We ran r2SCAN+rVV10 on an Al atom (bonded to 3 N, and to O of the surface) of intact adsorbed Al(NMe2)3 on Ru(0001), with a quarter layer of O in hcp hollows (2×2) (coverage 0.99 per nm²) and found that its d(Al–N) is 1.84 Å, its distance from adsorbate Al to the bonded surface O atom is 1.81 Å and its vertical distance above the highest heavy atom of the adsorbate-free surface is 1.9 Å.

When a surface Al atom (bonded to 4 N; 2.6 Å below the surface's top heavy atom; one of 6 alike) of AlN(10$\bar{1}$0) surface with every topmost Al capped by one OH and every topmost N by one H is calculated with r2SCAN+rVV10 (remark: the surface is metastable, as it has a lower form), the d(Al–N) is 1.88 Å.